Calculated properties

We ran r2SCAN meta-GGA on LuNi3Si2 (P6/mmm) and found that its lattice constant a is 5.079 Å, its lattice constant c is 3.586 Å, its density is 8.442 g/cm³, its mean distance to the nearest neighbour is 2.419 Å, its shortest distance from Lu to its first shell of neighbours is 2.932 Å and its longest distance from Lu to its first shell of neighbours is 3.109 Å.

When orthorhombic Pt2NiCu9 (Cmmm) (under biaxial strain of +1.5% in the (001) plane) is calculated with EAM (force field), the volume is 11.8 Å³ per atom.

We ran DFT (PBEsol) on tetragonal CuAlSiTe4 (I-4) (under biaxial strain of -3% in the (001) plane, other dimensions fixed) and found that its calculated band gap is 0.48 eV.

When orthorhombic MgHg3Se2Te2 (Cmm2) (using the MgCd3Se2Te2 cell parameters) is calculated with r2SCAN meta-GGA (remark: doubtful: the gap is so narrow that the bands may be inverted), the mean electron mass is 0.04 electron masses.

When dhcp aluminum is calculated with EAM (force field) (remark: without LO-TO splitting), the top optical phonon is 313 cm⁻¹.

When orthorhombic Mn2IrCo2AuAl2 (Imma) is calculated with r2SCAN meta-GGA, the net moment is 1.26 μB per atom.

We ran r2SCAN meta-GGA on monoclinic Cd4ZnSTeSe3 (C2) and found that its calculated smallest direct gap is 1.050 eV.

We ran DFT (PBEsol) on YLuAl2O6 (P-3m1) and found that its hole mass (harmonic mean over directions) is 1.219 m_e.